| crystal | symmetry | system | method | remark | result | lab value |
|---|---|---|---|---|---|---|
| montroydite (HgO) | Pnma | Sn substituting for Hg, 1 in 16 | r2SCAN+rVV10 | - | unit-cell parameter a 6.753 angstrom; b 5.388 angstrom; cell length c 3.499 angstrom; ⟨d$_{NN}$⟩ (dopant site, 2-fold coordination) 2.027 angstrom; relative change in volume per atom -0.715 % | - |
| Al2Ge2O7 | C2/c | (001) surface, 4.6 Å film | DFT-LDA | doubtful: it includes the strain energy of another functional's geometry | specific surface energy 1.64 J/m² | - |
| (100)-oriented beta-molybdenum monoboride surface | Cmcm, no. 63 | 4.7 Å thin film | PET-OMat-S (machine-learned potential) | - | specific surface energy 3.52 J/m² | - |
| chromium dinitride (CrN$_2$) | P$\bar{6}$m2, no. 187 | neutral native nitrogen interstitial, 36-atom host supercell | r2SCAN meta-GGA | doubtful: the result may have an error that comes from the set-up or the analysis | maximum host-atom displacement 0.841 angstrom | - |
| CdZn3Se3Te | R3m | Ga substituting for Cd, 1 in 4 | r2SCAN meta-GGA | - | substitution energy E$_{sub}$ 1.29 eV | - |
| (100)-oriented SrZn$_2$Al$_5$ surface | Immm, no. 71 | 10.4 Å thin film | r2SCAN+D4 | - | WF 3.78 eV | - |
| scheelite-type potassium tetraoxotechnetate(VII) | - | (001) surface plane, 12.6 Å thin film | DFT-LDA | - | theoretical band gap 3.35 eV | - |
| ε-diindium trisulfide | - | sulfur-site selenium, 1 of 24 replaced | HISS | - | theoretical largest gap near E$_F$ 1.901 eV; theoretical energy gap between occupied and unoccupied states 1.901 eV | undoped In2S3 (I41/amd): band gap = 2.1 eV |
| (101)-oriented Li$_4$IrO$_4$ surface | I4/m, no. 87 | 9.8 Å thin film | r2SCAN+D3(BJ)-ATM | not the ground state | magnetization M 0.33 μB/atom | - |
| In$_4$P$_2$AsSb | I$\bar{4}$, no. 82 | phosphorus-site selenium (site 1 of 2), 1 of 10 replaced | r2SCAN meta-GGA | - | unit-cell parameter a 6.148 angstrom; cell length c 12.28 angstrom; ⟨d$_{NN}$⟩ (dopant site, 4-fold coordination) 2.749 angstrom; relative change in volume per atom 1.604 % | - |
| Hf$_3$Ti$_2$Se$_8$Te$_2$ | - | atomically thin sheet | HSE06 hybrid DFT | - | valence band maximum below the vacuum level 5.15 eV | - |
| CsRbMgCrH$_6$ | P3m1, no. 156 | - | HSE06 hybrid DFT | - | B$_0$ 20 GPa | - |